DFT results

With r²SCAN, we obtain for rhombohedral Co3 Ir3 Ti2 (R-3m) (1/1 superlattice) (remark: doubtful: a missing or small moment may come from starting with too little spin, or none) a density of 13.63 g cm⁻³, a mean NN distance of 2.617 Å, a unit-cell parameter a of 5.305 Å, a c-axis lattice parameter of 12.73 Å, an average distance between Co and its 12 nearest neighbours of 2.635 Å and an average distance between Ir and its 12 nearest neighbours of 2.635 Å. Calculations on SrTiO3 (Amm2) with GGA-PBEsol yield a density of 5.145 g cm⁻³, a mean NN distance of 2.072 Å, a unit-cell parameter a of 3.893 Å, a b of 5.514 Å, a c-axis lattice parameter of 5.518 Å and an average distance between Sr and its 12 nearest neighbours of 2.757 Å. Measurements on SrTiO3 (tausonite, cubic perovskite, Pm-3m) find a density of 5.12 g/cm³. With r²SCAN, we obtain for Mg4RhNiAuAg (R-3m) (2 + 2 superlattice) a density of 7.371 g cm⁻³, a mean NN distance of 2.677 Å, a unit-cell parameter a of 4.463 Å, a c-axis lattice parameter of 44.17 Å, an average distance between Au and its 14 nearest neighbours of 2.957 Å and an average distance between Ni and its 14 nearest neighbours of 2.893 Å. Calculations on monoclinic ordered Zn0.5Cd0.5S0.5Se0.25Te0.25 (C2) (1/1 superlattice) with HSE yield a density of 5.090 g cm⁻³, a mean NN distance of 2.469 Å, a unit-cell parameter a of 8.267 Å, a b of 11.86 Å, a c-axis lattice parameter of 5.858 Å and a β (conventional cell) of 134.7 degrees.